Calculated properties

HSE06 predicts that Sr2ZnO2Cl2 (I4/mmm, #139) has a conduction-band effective mass of 0.37 m_0. HSE06 predicts that MgHg3Zn2S2Se4 (P1, #1) has a conduction-band effective mass of 0.11 m_0.